DFT results

crystal	space group	functional	wavenumber of the lowest-lying optical phonon at the Brillouin zone centre (negative if imaginary) [cm-1]
BaPbSeTe	R3m, no. 160	PET-MAD-S 1.6 (machine-learned potential)	39.50